formula  system  functional  remark  result
clean Si(001) 2×1  reaction AsH3(g) → AsH2* + H* (dissociative adsorption) at the two atoms of one dimer (bare Si and bare Si), 2.36 nm² slab cell  HSE06-D3(BJ)//r2SCAN+rVV10  not checked against measurements  adsorption energy before reaction, E(adsorbed) − E(separated) -1.20 eV; reaction energy relative to the separated reactants -2.60 eV
α-cristobalite SiO$_{2}$(101) surface with a single-silanol density of 4.9 nm⁻²  reaction O-Hf(NEtMe)3* + glycol → O-Hf(NEtMe)2(OCH2CH2OH)* + HNEtMe (co-reactant's ligand exchange; following O-H* + Hf(NEtMe)4 → O-Hf(NEtMe)3* + HNEtMe; the grafted Hf is bonded to one O and one OH of the surface), 1.63 nm² slab cell  rev-vdW-DF2//r2SCAN+rVV10  not checked against measurements  adsorption energy before reaction, E(adsorbed) − E(separated) -0.95 eV; ΔE$_{rxn}$ from the separated reactants to the separated products -0.91 eV; reaction energy for the lowest-energy site found, between separated reactants and separated products -1.31 eV; E$_{rxn}$ with the gaseous product still adsorbed, relative to the separated reactants -1.81 eV; product desorption energy 0.91 eV